Calculated properties

We ran r2SCAN+rVV10 on HfCl4 adsorbed on α-cristobalite SiO2(101) with 4.9 F per nm² (coverage 0.61 per nm², intact) and found that its deformation energy of the surface is 0.04 eV, its distortion energy of the adsorbate, E_dist,ads is 0.13 eV, its adsorbate-surface interaction energy E_int at the adsorbed geometry is -0.62 eV, its non-local van der Waals contribution to the adsorption energy is -0.28 eV, its adsorption-induced change in zero-point energy is 0.01 eV and its maximum harmonic frequency of the adsorbate is 393 cm-1.